r²SCAN predicts that triclinic InPtF6 in P-1, no. 2 has a near-Fermi-level density of states (DOS, window half-width ≈ 0.4 eV) of 0.327 states/eV per atom.